Calculated properties

HSE06 predicts that the (001) surface of Sb5Se8 (F-43m) (17.5 Å film) (remark: doubtful: it includes the strain energy of another functional's geometry) has a surface energy of 0.06 J/m². r2SCAN gives the SrCuPtGe2 (100) surface (I-4m2) (6.4-Å-thick slab) a surface energy of 0.97 J/m². LDA gives the SrAu2AgZn2 (10-10) surface (P-3m1) (15.4-Å-thick slab) (remark: doubtful: it includes the strain energy of another functional's geometry) a surface energy of 1.19 J/m². MS-PBEl predicts that the (110) surface of Pt5Ag (P4/mmm) (5.9 Å film) (remark: doubtful: it includes the strain energy of another functional's geometry) has a surface energy of 1.95 J/m². r2SCAN+SOC predicts that the (101) surface of ZrVAg (P4/nmm) (11.8 Å film) (remark: doubtful: it includes the strain energy of another functional's geometry) has a surface energy of 1.78 J/m². HISS predicts that the (10-11) surface of Ni2CuSn4 (R-3m) (3.6 Å film) (remark: doubtful: it includes the strain energy of another functional's geometry) has a surface energy of 0.86 J/m². PET-MAD-S 1.6 (machine-learned potential) gives the IrBiP (001) surface (P21/c) (5.9-Å-thick slab) a surface energy of 1.09 J/m². r2SCAN+SOC gives the MnP-type RhSb (001) surface (6.3-Å-thick slab) (remark: doubtful: it includes the strain energy of another functional's geometry) a surface energy of 0.97 J/m². r2SCAN gives the Nb8Au (101) surface (I4/mmm) (12.7-Å-thick slab) a surface energy of 2.48 J/m². PBEsol predicts that the ZrRu2Si2 (100) surface (I4/mmm) (4.1-Å-thick slab) has a surface energy of 2.51 J/m². PET-OMAD-S (machine-learned potential) gives the (110) surface of CaPtAl4 (Cmcm) (4.0 Å film) a surface energy of 1.23 J/m². r2SCAN+SOC predicts that the KTl2Br3 (010) surface (Immm) (13.1-Å-thick slab) (remark: doubtful: it includes the strain energy of another functional's geometry) has a surface energy of 0.10 J/m². HSE06 gives the (110) surface of Cr2Al3 (P4132) (9.1 Å film) (remark: doubtful: it includes the strain energy of another functional's geometry) a surface energy of 2.25 J/m². HSE06 gives the Rb2Te5 (110) surface (C2/m) (20.2-Å-thick slab) a surface energy of 0.10 J/m². HSE06 gives the Ti3Sb (101) surface (I4/mcm) (4.6-Å-thick slab) (remark: doubtful: it includes the strain energy of another functional's geometry) a surface energy of 1.47 J/m². GAM predicts that the (100) surface of Zr2Sn (I4/mmm) (9.3 Å film) (remark: doubtful: it includes the strain energy of another functional's geometry) has a surface energy of 2.06 J/m². r2SCAN gives the (001) surface of TaV2Ge6 (C222) (13.2 Å film) a surface energy of 1.42 J/m². GAM predicts that the Nb4SiBi2 (101) surface (I4/mcm) (11.1-Å-thick slab) (remark: doubtful: it includes the strain energy of another functional's geometry) has a surface energy of 1.90 J/m². MACE-MPA-0 (machine-learned potential) gives the SrCaAuAg (110) surface (F-43m) (7.9-Å-thick slab) a surface energy of 0.45 J/m². r2SCAN gives the (010) surface of La3In2 (Immm) (3.7 Å film) a surface energy of 1.11 J/m². PET-OMat-S (machine-learned potential) gives the Fe4Pt2Pd3 (100) surface (C2/m) (16.0-Å-thick slab) a surface energy of 1.96 J/m². r2SCAN gives the (10-10) surface of NiAuSn6 (R-3) (9.2 Å film) a surface energy of 0.45 J/m². r2SCAN gives the (110) surface of Ta3W5 (P4/mmm) (4.5 Å film) a surface energy of 3.25 J/m². HSE06 predicts that the Ca5Mg4Al (101) surface (P4/mmm) (7.6-Å-thick slab) (remark: doubtful: it includes the strain energy of another functional's geometry) has a surface energy of 0.71 J/m². HSE06 predicts that the AgCu2Zn3 (110) surface (P4/mmm) (8.0-Å-thick slab) (remark: doubtful: it includes the strain energy of another functional's geometry) has a surface energy of 1.16 J/m². r2SCAN gives the Y5SbBi4 (110) surface (I4/m) (13.9-Å-thick slab) a surface energy of 0.83 J/m². PBEsol gives the (001) surface of monoclinic wolframite-type CuWO4 (P2/c) (5.0 Å film) (remark: not the ground state) a surface energy of 0.73 J/m². HSE06 predicts that the PtNi3Si4 (010) surface (P21/m) (8.5-Å-thick slab) (remark: doubtful: it includes the strain energy of another functional's geometry) has a surface energy of 1.83 J/m². r2SCAN gives the Sc2In3N5 (11-20) surface (R3m) (7.0-Å-thick slab) a surface energy of 1.59 J/m². BEEF-vdW predicts that the (010) surface of NiAsS (Pca21) (16.8 Å film) (remark: doubtful: it includes the strain energy of another functional's geometry) has a surface energy of 0.64 J/m². PBEsol gives the Ca2AuGa (110) surface (Fm-3m) (10.2-Å-thick slab) a surface energy of 0.73 J/m². PET-OMAD-S (machine-learned potential) predicts that the PdIn (100) surface (C2/m) (17.7-Å-thick slab) has a surface energy of 1.48 J/m².